DFT results

| Compound | Symmetry | Case | Functional | Remark | Result | lab value |
|---|---|---|---|---|---|---|
| Ir(110) [Fm$\bar{3}$m]/InS(100) [Pnnm] | - | - | r²SCAN+rVV10 | this method failed a lab check: work of separation | work of separation 2.55 J m-2 | - |
| tetragonal TiMo$_{7}$ | P4/mmm | (112) slab | r2SCAN | - | electron work function 4.52 eV | - |
| Ni7Ir | Fm-3m | - | r2SCAN | - | formation energy per atom 0.01 eV atom⁻¹ | - |
| ScAl$_{3}$(110) [Pm$\bar{3}$m]/YCuO$_{2}$(11$\bar{2}$2) [P6$_{3}$/mmc], lattice match 2 | - | - | r²SCAN+rVV10 | - | closest atomic contact across the interface 1.83 Å; interfacial dipole shift 1.56 eV | - |
| HfZrO$_{4}$(101) [P$\bar{1}$] [baddeleyite (-101)]/As$_{2}$Se$_{3}$(010) [P2$_{1}$/c] | - | - | r²SCAN+rVV10 | - | work of separation 0.620 J m-2; closest atomic contact across the interface 1.87 Å; interfacial dipole shift -0.674 eV | - |
| Ni$_{3}$B(011) [Pnma]/AlNbO$_{4}$(110) [C2/m] | - | - | r²SCAN+rVV10 | - | closest atomic contact across the interface 1.84 Å; interfacial dipole shift 0.157 eV | - |
| Re(10$\bar{1}$0) [P6$_{3}$/mmc]/BaS(100) [Fm$\bar{3}$m] | - | - | r²SCAN+rVV10 | - | closest atomic contact across the interface 2.46 Å; interfacial dipole shift 2.51 eV | - |
| Na(110) [Im$\bar{3}$m]/Ti(0001) [P6$_{3}$/mmc], lattice match 3 | - | - | r²SCAN+rVV10 | - | work of separation 1.41 J m-2; closest atomic contact across the interface 3.05 Å; Φ(film) − Φ(substrate) -1.71 eV | - |
| Sr$_{3}$GaN$_{3}$(0001) [P6$_{3}$/m] covered by TiTe$_{2}$(0001) [P$\bar{3}$m1] | - | - | r²SCAN+rVV10 with HSE06 band edges | this method failed a lab check: a barrier's change between two metals on one substrate | electron barrier height 0.727 eV; hole barrier height 0.694 eV | - |
| SiO$_{2}$(101) [I$\bar{4}$2d]/CaF$_{2}$(111) [Fm$\bar{3}$m] interface | - | - | r²SCAN+rVV10 with HSE06 band edges | - | valence band lineup (film measured from the substrate) 0.310 eV; conduction band lineup (film measured from the substrate) -1.35 eV | - |
| Fd-3m C(110) on F-43m HoNiSb(110) | - | - | r²SCAN+rVV10 with HSE06 band edges | 4f levels left out | valence band lineup (film measured from the substrate) -1.08 eV; conduction band lineup (film measured from the substrate) 3.82 eV | - |
| KN$_{3}$(100) [I4/mcm]/ZrO$_{2}$(101) [P4$_{2}$/nmc] | - | - | r²SCAN+rVV10 | - | work of separation 0.756 J m-2; closest atomic contact across the interface 2.32 Å; interfacial dipole shift -1.33 eV | - |
| RbAu(110) [Pm$\bar{3}$m]/InP(110) [F$\bar{4}$3m] | - | - | r²SCAN+rVV10 | - | work of separation 0.681 J m-2; closest atomic contact across the interface 2.80 Å; interfacial dipole shift -2.06 eV | - |
| tetragonal Th$_{2}$Si | I4/mcm | - | r2SCAN | - | area of the smallest commensurate cell on diamond(001) with at most 2% strain 108 Å²; ε$_{misfit}$ (best simple match on diamond(001)) 16.1 % | - |
| P63/mmc Mg(0001) on P63/mmc GaSe(0001) | - | - | r²SCAN+rVV10 | - | closest atomic contact across the interface 3.12 Å; interfacial dipole shift -0.113 eV | - |
| Co(0001)/ZnWO$_{4}$(010) | - | - | r²SCAN+rVV10 | this method failed a lab check: a work of adhesion's change between two substrates | work of separation 1.07 J m-2; W$_{ad}$ (capped at 2γ_metal) 1.07 J m-2; θ$_{c}$ 126 degrees | - |
| chalcopyrite BeSnAs$_{2}$ | - | - | r²SCAN+rVV10 | - | formation energy per atom -0.26 eV atom⁻¹ | - |
| P63/m Ti3Se4(10-10) on Pmc21 ScAlN2(110) [wurtzite (10-10)] | - | - | r²SCAN+rVV10 | - | closest atomic contact across the interface 1.89 Å; interfacial dipole shift 1.34 eV | - |
| monolayer PdS2 on In(101) | - | - | r²SCAN+rVV10 | - | unrelaxed W$_{sep}$ 0.501 J m-2; monolayer–substrate separation 2.79 Å; contact work function 3.94 eV; VL shift on addition of the two-dimensional layer 0.475 eV | - |
| Na on Si(111) | - | - | r²SCAN with HSE06 band edges | this method failed a lab check: a barrier's change between two contacts on one III–V crystal; this method failed a lab check: a barrier's change between two nitrides or other such compounds on Si or Ge | electron barrier height 0.752 eV; hole barrier height 0.367 eV | Na on Si: Schottky barrier for electrons = 0.43 eV (300 K, n-type) |
| GeBi$_{2}$Se$_{4}$ homobilayer | - | - | r²SCAN+rVV10 | this method failed a lab check: work of separation | work of separation 0.303 J m-2 | - |
| BN(0001) [P6$_{3}$/mmc] covered by Zn(0001) [P6$_{3}$/mmc] | - | - | r²SCAN+rVV10 with HSE06 band edges | this method failed a lab check: a barrier's change between two metals on one substrate | electron barrier height 2.55 eV; hole barrier height 2.97 eV | - |
| Na(110) [Im$\bar{3}$m]/WS$_{2}$(0001) [P6$_{3}$/mmc] | - | - | r²SCAN+rVV10 | this method failed a lab check: work of separation | work of separation 0.592 J m-2 | - |
| orthorhombic perovskite LaInO$_{3}$ | - | - | r2SCAN | - | modulus of elasticity in shear 63 GPa; tensile modulus 167 GPa | - |